Computed values

Task: estimate the DFT (r2SCAN) result for the (11-20) Sc2TeS surface (P6_3/mmc, #194) (film 5.7 angstroms in thickness).
Answer: γ_surf 0.9 J m-2

Q: What does DFT (r2SCAN) give for Sr2TaNbO6 (Fm-3m, #225)?
A: The ΔH_f is -3.2 eV atom⁻¹.